DFT results

Crystal, Case, Theory, Remark, "C 1s core-level binding energy (CLBE, from the surface's pre-adsorption vacuum level, aligned to one measured peak) [eV]"
"hydroxylated m-HfO2(-111) surface with terminal OH, bridging OH and H2O coverages of 2.3, 2.3 and 2.3 nm⁻²", "C atom (in C9H17N2Zr; bonded to 3 H and N; one of 4 alike) of the adsorbed product of the step O-H* + ZrCp(NMe2)3 → O-Zr(C5H5)(NMe2)2* + HNMe2, surface concentration Γ = 0.76 nm⁻²", r2SCAN ΔSCF on r2SCAN+rVV10 geometries, "its lab check passed, but had no case like this; the product may have lower forms", 290.04